SOGGA gives C15 YbCo2 (ε_biax = +3% in the (001) plane) (remark: without LO-TO splitting) a highest optical phonon frequency at Γ of 298 1/cm. GGA-PBEsol predicts that ZrTaSn [P4/nmm] (remark: without LO-TO splitting) has a highest optical phonon frequency at Γ of 218 1/cm. GGA-PBEsol predicts that LiSb3O4I2 [Amm2] (remark: without LO-TO splitting) has a highest optical phonon frequency at Γ of 505 1/cm. GGA-PBEsol gives InGa5Bi6 [P3m1] (remark: without LO-TO splitting) a highest optical phonon frequency at Γ of 175 1/cm. HSE gives NiZrO3 [R-3] (remark: without LO-TO splitting) a highest optical phonon frequency at Γ of 673 1/cm. SevenNet-0 (machine-learned potential) predicts that Ru5Al2 [R-3m] (lattice parameters set to Fe5Al2 values) (remark: without LO-TO splitting) has a highest optical phonon frequency at Γ of 455 1/cm. r²SCAN predicts that BaPb3O4 [I4mm] (+0.75% uniaxial strain along [100]) (remark: without LO-TO splitting) has a highest optical phonon frequency at Γ of 463 1/cm. r²SCAN predicts that InGa3PSb3 [Pmm2] (on the lattice of InAl3PSb3) (remark: without LO-TO splitting) has a highest optical phonon frequency at Γ of 307 1/cm. GGA-PBEsol gives LuScV2O8 [I-4] (remark: without LO-TO splitting) a highest optical phonon frequency at Γ of 824 1/cm. GGA-PBEsol gives ZrC (zirconium monocarbide) [P6/mmm] (remark: without LO-TO splitting) a highest optical phonon frequency at Γ of 654 1/cm. r²SCAN predicts that BeCd3S2Se2 [R3m] (lattice parameters set to BeZn3S2Se2 values) (remark: without LO-TO splitting) has a highest optical phonon frequency at Γ of 694 1/cm. HSE predicts that ordered Mg0.4Zn0.6S0.2Se0.8 [R3m] (ε_biax = -1.6% in the (10-10) plane) (remark: without LO-TO splitting) has a highest optical phonon frequency at Γ of 344 1/cm.